Compound; System; Functional; Remark; Result
a free-standing (111) film of 5 cation layers cut from polar orthorhombic (Pca21) ZrO2; polar axis c, at -1.5% biaxial strain, with 1 × (OH⁻ added on the positive face and H⁺ added on the negative face) per 44 Å² cell; one-shot HSE06 on r2SCAN+rVV10 orbitals and geometries; "this method missed its lab check; sensitive to the arrangement of H; the k-mesh can miss a band edge"; "ionisation energy from the bulk band edge (polarisation's positive face) 7.55 eV; ionization energy from the bulk VBM at the negative polar surface 7.33 eV"
substrate-free HfO2 film with a thickness of 4 cation layers, cut parallel to the (011) plane of the polar Pca21 crystal; polar axis along c, 3 H2O adsorbed on each surface and 1 H⁺ transferred from the positive to the negative surface per 37 Å² cell; HSE06 on r2SCAN+rVV10 geometries; "this method missed its lab check; some molecules are loosely bound and turn easily; sensitive to the arrangement of H; the k-mesh can miss a band edge"; "ionisation energy from the bulk band edge (polarisation's positive face) 7.40 eV; ionization energy from the bulk VBM at the negative polar surface 7.49 eV"
substrate-free Hf0.5Zr0.5O2 film with a thickness of 8 cation layers, cut parallel to the (011) plane of the polar Pca21 crystal; polar axis c, Hf and Zr in alternate planes, at +1.5% biaxial strain, with 1 × (OH⁻ added on the positive face and H⁺ added on the negative face) per 39 Å² cell; one-shot HSE06 on r2SCAN+rVV10 orbitals and geometries; "not checked against measurements; sensitive to the arrangement of H; the k-mesh can miss a band edge"; "ionization potential E_vac − E_VBM at the positively polarized surface 7.61 eV; ionization energy of the negative polar surface 6.16 eV; electron affinity χ of the positively poled surface 2.79 eV; depth of the conduction band minimum below the vacuum level of the negative polar face 1.33 eV; calculated bandgap energy (counting any surface states) 4.82 eV"